crystal, symmetry, system, method, remark, result
the reaction Mo(PhEt)2* → Mo(cyclo[C(CHCH3)CHCHCHCHCH])(PhEt)* + H* on Mo(110) precovered with 9.1 O per nm², -, "1.75 nm² cell, PhEt: ethylbenzene", rev-vdW-DF2, -, "dTS(C-H), breaking bond 1.52 Å; transition-state imaginary-mode wavenumber with immobile slab atoms, sign dropped 847 cm⁻¹; transition-state net Bader charge of the adsorbate -0.36 e; ZPE correction to the forward barrier -0.27 eV"
ring cleavage of surface-bound cyclo[C(CHC)CHCHCHCH] to give the open-chain species CHCHCHC(CH)CHC* on Ru(0001), -, -, optB88-vdW//rev-vdW-DF2, the same calculation in rev-vdW-DF2 missed its lab check, reaction barrier measured from the adsorbed reactant 1.01 eV
tetragonal HfO2, -, "niobium dopant on a hafnium site (Nb_Hf), chemical potentials referenced to the elemental phases", HSE06, a hybrid suits this metal reservoir poorly; not checked against measurements, formation energy with the Fermi level at midgap 2.39 eV; thermodynamically stable charge state at EF = E_VBM + Eg/2 1 e; E_form at the VBM (q = +1) -0.77 eV; E_form at the VBM (q = 0) 3.29 eV; E_form at the VBM (q = -1) 7.82 eV
bare α-Al2O3(0001), -, "ligand transfer O* + Hhfac → O-H* + hfac*, which hands hfac to a top Al atom (originally bonded to 3 O), 1.37 nm² cell", r2SCAN+rVV10, -, new oxygen–aluminum bond length in the product 2.23 Å; new hydrogen–oxygen bond length in the product 0.99 Å
InGaZnO4, #10, "nitrogen dopant on an oxygen site complexed with a vacant oxygen site (N_O–Va_O), two O sites in an ordered cation arrangement, one with 2 Ga + 2 Zn neighbours (mean distance 2.03 Å), the other with 3 In + 1 Zn (mean distance 2.12 Å), net moment of 1 μB in charge state +2 and 0 μB in charge state +1, taking the metastable configuration of charge state +1", r2SCAN + one-dimensional multiphonon theory with HSE06 coupling, "the pair isn't bound at some charges; such values missed their lab check badly, and real capture can be far faster", "electron-capture cross section of the +2 charge state at 300 K, direct multiphonon process 9.3e-14 cm²; direct MPE hole capture cross section at 300 K (initial charge +1) 2.5e-19 cm²"
YF3(010) surface, -, "reaction YH* + F* + SiH4(g) → YH2* + SiH3F(g) at a top Y atom (originally bonded to 8 F), surface unit cell of 1.66 nm²", r2SCAN+rVV10, not checked against measurements, energy change on ligand uptake 1.30 eV
alpha-quartz SiO2, #154, "arsenic dopant on a silicon site complexed with a fluorine dopant on an oxygen site (As_Si–F_O), charge -1, spin 1/2, about C1 symmetry, nucleus: As with 3 O at 1.83 to 2.04 Å, part of the defect and with the most spin", DD-PBE0 on HSE06 geometries, this charge is never the stable one, ⁷⁵As nuclear quadrupole coupling constant -274 MHz; integrated spin magnetization in the atom's Voronoi volume 0.697 electrons
hydrogen interstitial impurity at the Σ3 (112)[1-10] symmetric tilt grain boundary of CsCl-type RhAl, -, 1 solute atom per 0.87 nm², PBEsol, not checked against measurements, "ΔW_sep per solute atom (Rice-Wang), solute at the most stable site of either fracture surface, negative for embrittlement -0.68 eV"
"freestanding Ga2O3 membrane with (100) faces and 3 cation layers, taken from the β polymorph (C2/m)", -, "12.2 x 3.0 x 5.8 Å reference cell for hkl, uncovered surfaces", HSE06 on r2SCAN+rVV10 geometries, this method missed its lab check; the k-mesh can miss a band edge, IE from the bulk valence band edge (higher-E_vac face) 10.27 eV; ionization energy from the bulk VBM at the surface with the lower vacuum level 8.07 eV
the gas-phase dissociation Sn(NH2)3⁺ → Sn(NH2)2⁺ + NH2, -, -, ωB97M-V//ωB97X-D3(BJ), not checked against measurements; a structure keeps a stray imaginary mode, energy of dissociation at 0 K 3.16 eV
clean Ir(111) surface, -, "O atom (in CO; bonded to C) of reacted COS (split into CO (on Ir) and S (on Ir)), adsorbate coverage of 0.98 per nm²", PBEsol ΔSCF on r2SCAN+rVV10 geometries, "its lab check passed, but had no case like this; other products may be lower", "O 1s binding energy (referenced to the Fermi level, calibrated to one measured line) 532.16 eV"
gaseous RuH(PF3)2, -, name: hydridobis(trifluorophosphine)ruthenium, B2GP-PLYP-D3(BJ)//ωB97X-D3(BJ), not checked against measurements, vertical ionisation energy (VIE) 7.83 eV; adiabatic ionisation energy 7.14 eV; EA_v 1.74 eV; adiabatic electron affinity (AEA) 2.45 eV; first VDE of the corresponding monoanion 3.21 eV